First-principles data

Task: estimate the r2SCAN+U result for KFePt2O6 [P-31m] (remark: the magnetic order is undecided).
Answer: net magnetization 0.50 μB/atom

Task: estimate the DFT (r2SCAN) result for AgGeSbSe3 [Cc].
Answer: computed bandgap 0.76 eV

Task: estimate the strained cells' levels (r2SCAN, without spin-orbit coupling) result for LaAgSe2 [P-421m].
Answer: hole deformation potential Ξ_h 1.8 eV

Q: What does hybrid DFT (HSE06) give for ordered Hg0.25Cd0.75Sb0.75As0.5P0.75 [P21]?
A: The net magnetization is 0.00 μB/atom.

Q: What does DFT (r2SCAN) give for Zn(OH)2·H2O [P1]?
A: The crystal density is 2.55 g cm⁻³ and the energy relative to competing phases is 33 meV/atom.

Q: What does DFT (r2SCAN) give for Rb3KBa2Cu2 [P3m1]?
A: The crystal density is 2.48 g cm⁻³, the energy relative to competing phases is 27 meV/atom, the cohesive energy E_c is 1.86 eV atom⁻¹ and the total density of states (TDOS) at E_F is 0.80 per eV per atom.

Task: estimate the r2SCAN+rVV10 result for MgIn2Se2I2 [R-3m].
Answer: V/N 31.6 A^3/atom

Task: estimate the strained cells' stresses (r2SCAN+rVV10) result for CdTe2 [Pa-3] (temperature: 600, bands: hse06, carriers: electrons, doping: 19).
Answer: P-wave modulus M as provided to AMSET 70 GPa

Task: estimate the DFT (r2SCAN) result for Sc3As2Se [Immm].
Answer: ρ_ph(300 K) along the best-conducting direction (r2SCAN, SOC-corrected where applicable) 16.39 μΩ-cm

Task: estimate the DFT (r2SCAN) result for Ba2SnSbO6 [P4/mmm] (nonmagnetic calculation).
Answer: crystal density 6.88 g cm⁻³, cohesive energy E_c 5.00 eV atom⁻¹ and total density of states (TDOS) at E_F 0.052 per eV per atom

Task: estimate the DFT (r2SCAN) result for TiRhPt6BeSi [I4mm].
Answer: hardening of the highest Raman-active phonon for 1% linear compression 29.3 cm-1

Q: What does r2SCAN+rVV10 give for KAlTe2 [I4/mcm]?
A: The V/N is 31.7 A^3/atom.

Q: What does DFT (r2SCAN) give for Ba2NbO4 [I4/mmm]?
A: The bulk modulus is 122 GPa.

Task: estimate the vdW-DF-cx result for SbF2 [P-3].
Answer: formation energy from the elements -1.80 eV atom⁻¹

Task: estimate the r2SCANh, of the electrons alone, at long wavelengths result for CdSn3GeTe2Se3 [P3m1].
Answer: linear birefringence 0.618 and refractive index n 4.081

Task: estimate the hybrid DFT (HSE06) result for Cu2FeAlO4 [P-3m1] (remark: with a line 94% as strong at 341 cm⁻¹).
Answer: wavenumber of the most intense infrared band (HSE06) 439 cm-1